{"formula": "Cu8Fe2O5(PO4)4", "sg": "C2", "xc": "r²SCAN+U shifted to the HSE06 gap", "theoretical onset above band gap [eV]": 0.01, "onset of direct absorption at 10 per μm [eV]": 2.74, "direct absorption at 589 nm [per μm]": 0.00, "efficiency of an ideal solar cell 0.5 μm thick by direct absorption [%]": 14.4}
{"formula": "ZnNi2F6", "sg": "P4_2/mnm", "xc": "r²SCAN+U", "bulk over shear modulus": 2.94, "longitudinal sound speed [km/s]": 6.05, "transverse sound speed [km/s]": 2.92, "mean sound speed [km/s]": 3.29, "Debye temperature [K]": 436, "minimum lattice thermal conductivity [W/(m K)]": 1.3}
{"formula": "KAcSnSe3", "sg": "P2_1/m", "xc": "r²SCAN+rVV10", "electrons per atom (filled shells, K 3p)": 6.0, "band centre from the valence band top (filled shells, K 3p) [eV]": -13.80, "electrons per atom (filled shells, Ac 6d)": 1.8, "electrons per atom (filled shells, Ac 5f)": 0.4, "band centre from the valence band top (filled shells, Ac 5f) [eV]": -2.09, "electrons per atom (filled shells, Sn 5s)": 1.7}
{"formula": "SrLa2Se3", "sg": "Immm", "xc": "HSE06", "theoretical band gap [eV]": 0.00}
{"formula": "IrAuB", "sg": "Fddd", "xc": "r2SCAN", "theoretical band gap [eV]": 0.00}
{"formula": "C16H13ClO2", "sg": "P2_1", "xc": "r²SCAN+rVV10", "electrons per atom (filled shells, Cl 3p)": 5.1, "band centre from the valence band top (filled shells, Cl 3p) [eV]": -3.77}
{"formula": "Pu2TiF8", "sg": "C2/m", "xc": "r²SCAN+U", "distance to the next valence band of its spin [eV]": 0.67}
{"formula": "SrPdBi2", "sg": "Cmcm", "xc": "r²SCAN+rVV10", "formation energy [eV/atom]": -0.64}